Computed values

When HfCrRuAl (F-43m) is calculated with r2SCAN-L, the largest spin moment on one atom is 3.008 μB.